DFT results

the Tm0.7Sr0.3O1.35/GaN insulator-semiconductor interface was studied in dielectric-dependent PBE0 (remark: a learned potential made the glass; 4f levels left out), where its theoretical band gap of the dielectric equals 5.290 eV.